Calculated properties

AgZnInF6 in R3 by r2SCAN+rVV10 → crystallographic density D_x 5.30 g/cc, energy relative to competing phases 41 meV/atom, atomization energy per atom 3.79 eV atom⁻¹
zinc molybdenum oxide (ZnMo2O4) in Pnma by r2SCAN+U → crystallographic density D_x 6.34 g/cc, energy relative to competing phases 44 meV/atom
Bi2MoO6 in Pca21 by r2SCAN+U → crystallographic density D_x 8.08 g/cc, energy relative to competing phases -20 meV/atom; vs experiment: density 8.26 g/cm³ (γ, observed density)
intermetallic Ta3Ga in Pm-3n by DFT-r2SCAN → crystallographic density D_x 14.83 g/cc, energy relative to competing phases 105 meV/atom, atomization energy per atom 6.76 eV atom⁻¹, density of states at the Fermi level 1.41 per eV per atom
MgHfSb2O8 in Cmmm by DFT-r2SCAN → crystallographic density D_x 6.80 g/cc, energy relative to competing phases 34 meV/atom, atomization energy per atom 5.37 eV atom⁻¹
Tc7C in P21 by DFT-r2SCAN → crystallographic density D_x 10.93 g/cc, atomization energy per atom 6.47 eV atom⁻¹, density of states at the Fermi level 0.681 per eV per atom
Cu2AuVSe4 in P-42c by DFT-r2SCAN → crystallographic density D_x 6.13 g/cc, energy relative to competing phases 34 meV/atom, atomization energy per atom 3.73 eV atom⁻¹
CoAsS in Pca21 by r2SCAN+rVV10 → crystallographic density D_x 6.47 g/cc, energy relative to competing phases -79 meV/atom, atomization energy per atom 4.22 eV atom⁻¹; vs experiment: density 6.3 g/cm³ (cobaltite, given as specific gravity)
cadmium diarsenide in I4_122 by r2SCAN+rVV10 → crystallographic density D_x 5.83 g/cc, atomization energy per atom 2.62 eV atom⁻¹; vs experiment: density 5.8 g/cm³ (tetragonal)
intermetallic Pr5OsTl2 in Pbam by DFT-r2SCAN → crystallographic density D_x 8.76 g/cc, energy relative to competing phases 11 meV/atom, density of states at the Fermi level 0.83 per eV per atom
In4SeS3 in Cc by r2SCAN+rVV10 → crystallographic density D_x 5.27 g/cc, energy relative to competing phases 17 meV/atom, atomization energy per atom 3.48 eV atom⁻¹
molybdenum silicide (Mo19Si5) in Pmmm by DFT-r2SCAN → crystallographic density D_x 9.17 g/cc, energy relative to competing phases 41 meV/atom, atomization energy per atom 5.66 eV atom⁻¹, density of states at the Fermi level 0.51 per eV per atom
calcium bismuth telluride (CaBiTe4) in P-3m1 by DFT-r2SCAN → crystallographic density D_x 6.02 g/cc, energy relative to competing phases 41 meV/atom, atomization energy per atom 2.95 eV atom⁻¹
nickel telluride (Ni5Te4) in I4/m by DFT-r2SCAN → crystallographic density D_x 8.15 g/cc, energy relative to competing phases 57 meV/atom, atomization energy per atom 3.71 eV atom⁻¹, density of states at the Fermi level 0.71 per eV per atom
LaHS in P63/mmc by DFT-r2SCAN → crystallographic density D_x 5.24 g/cc, energy relative to competing phases -99 meV/atom, atomization energy per atom 4.92 eV atom⁻¹
magnesium beryllium selenide (MgBe3Se4) in Pmn2_1 by r2SCAN+rVV10 → crystallographic density D_x 3.98 g/cc, energy relative to competing phases 48 meV/atom, atomization energy per atom 4.06 eV atom⁻¹
α-silver metavanadate in C2/c by r2SCAN+rVV10 → crystallographic density D_x 4.94 g/cc, atomization energy per atom 5.19 eV atom⁻¹; vs experiment: AgVO3 (orthorhombic): density 5200 kg/m³
B4ON3F in Cm by r2SCAN+rVV10 → crystallographic density D_x 2.31 g/cc, energy relative to competing phases 42 meV/atom, atomization energy per atom 6.64 eV atom⁻¹
tungsten nitride (W8N) in Fmm2 by DFT-r2SCAN → crystallographic density D_x 18.69 g/cc, energy relative to competing phases 73 meV/atom, atomization energy per atom 7.65 eV atom⁻¹, density of states at the Fermi level 0.45 per eV per atom
RuP4 in C2/c by DFT-r2SCAN → crystallographic density D_x 4.80 g/cc, energy relative to competing phases 45 meV/atom, atomization energy per atom 4.45 eV atom⁻¹; vs experiment: RuP4 (r (CdP4 type), P21/c): density 4.86 g/cm³ (298 K, X-ray density)
calcium copper oxide (Ca4Cu5O10) in Cmme by r2SCAN+U → crystallographic density D_x 4.57 g/cc, energy relative to competing phases -6 meV/atom
Be12SiB6 in Cm by DFT-r2SCAN → crystallographic density D_x 2.23 g/cc, energy relative to competing phases 31 meV/atom, atomization energy per atom 4.62 eV atom⁻¹, density of states at the Fermi level 0.13 per eV per atom
Sn2SbAs3 in I4/mmm by r2SCAN+rVV10 → crystallographic density D_x 6.83 g/cc, energy relative to competing phases 33 meV/atom, atomization energy per atom 3.19 eV atom⁻¹, density of states at the Fermi level 0.44 per eV per atom
wurtsalt ZnZrN2 in P3m1 by DFT-r2SCAN → crystallographic density D_x 6.24 g/cc, energy relative to competing phases -57 meV/atom, atomization energy per atom 5.31 eV atom⁻¹
intermetallic YSc3Tc8 in P3m1 by DFT-r2SCAN → crystallographic density D_x 8.12 g/cc, energy relative to competing phases 8 meV/atom, atomization energy per atom 5.80 eV atom⁻¹, density of states at the Fermi level 1.07 per eV per atom
scandium aluminate in P2_1/c by DFT-r2SCAN → crystallographic density D_x 3.43 g/cc, energy relative to competing phases 36 meV/atom, atomization energy per atom 6.78 eV atom⁻¹; vs experiment: ScAlO3 (perovskite, Pnma): density 4.28 g/cm³
dihafnium silicide in I4/mcm by DFT-r2SCAN → crystallographic density D_x 11.50 g/cc, energy relative to competing phases -75 meV/atom, atomization energy per atom 6.59 eV atom⁻¹, density of states at the Fermi level 0.38 per eV per atom; vs experiment: density 11.7 g/cm³ (C16, X-ray density)
indium fluoride in Pnma by DFT-r2SCAN → crystallographic density D_x 6.24 g/cc, atomization energy per atom 4.04 eV atom⁻¹; vs experiment: InF3 (R-3c): cohesive energy 4.31 eV per atom (heats of formation); InF3 (hexagonal, R-3c): density 4.39 g/cm³ (298 K)
Hf2Ni2Sn in P42/mnm by DFT-r2SCAN → crystallographic density D_x 11.86 g/cc, energy relative to competing phases 30 meV/atom, atomization energy per atom 5.64 eV atom⁻¹, density of states at the Fermi level 0.43 per eV per atom
intermetallic LiCaGa2 in Cmcm by r2SCAN+rVV10 → crystallographic density D_x 3.88 g/cc, energy relative to competing phases 53 meV/atom, atomization energy per atom 2.90 eV atom⁻¹, density of states at the Fermi level 0.27 per eV per atom
barium silver bismuth oxide (Ba3AgBi4O12) in Im-3m by DFT-r2SCAN → crystallographic density D_x 8.01 g/cc, energy relative to competing phases 51 meV/atom, atomization energy per atom 4.24 eV atom⁻¹, density of states at the Fermi level 0.10 per eV per atom
defect chalcopyrite zinc thiogallate by DFT-r2SCAN → crystallographic density D_x 3.77 g/cc, energy relative to competing phases -30 meV/atom, atomization energy per atom 3.58 eV atom⁻¹; vs experiment: density 3.8 g/cm³ (thiogallate)